1. Hf4SiN2H (space group No. 63): r²SCAN formation energy from the elements -1.23 eV per atom
2. milotaite (PdSbSe): r2SCAN+rVV10 formation energy from the elements -0.45 eV per atom
3. LiGeSbSe3 (space group No. 14): r2SCAN+rVV10 formation energy from the elements -0.53 eV per atom
4. Zn2Si2AsP3 (space group No. 5), V(Zn)^{0} center, Zn-rich: r²SCAN energy of formation 3.30 eV
5. Ba3P4 (space group No. 43): r²SCAN crystallographic density Dx 4.18 g cm⁻³, formation energy ΔEcp relative to the most competing phases -34 meV/atom, cohesive energy of the solid 3.98 eV per atom
6. BiZr2NbO8 (space group No. 2): r2SCAN+rVV10 magnetization M 0.00 μB per atom
7. Al15Ge16SbO48 (space group No. 149): r²SCAN volume 11.9 Å³/atom
8. Mg2BN2Cl (space group No. 15): r²SCAN magnetization M 0.00 μB per atom
9. Hf2TlC (space group No. 194), face: (0 0 1), rich: Tl: r²SCAN surface energy of the most stable (001) termination in the Tl-rich limit 1.06 J/m^2, Φ of the (001) surface (lowest-energy termination, Tl-rich limit) 4.33 eV
10. Co4Ga3Ge (space group R3), (21-31) surface: RPBE adsorption energy of atomic carbon at the GGA-RPBE level 1.79 eV, energy of adsorption of CH3 (GGA-RPBE) 0.67 eV, E_ads(C) − E_ads(CH3) (RPBE) 1.12 eV
11. Y3Ti5N8 (space group No. 166): r²SCAN bulk elastic modulus 236 GPa
12. PbCuO2 (space group No. 74): r²SCAN crystallographic density Dx 8.86 g cm⁻³, formation energy ΔEcp relative to the most competing phases 37 meV/atom, cohesive energy of the solid 4.05 eV per atom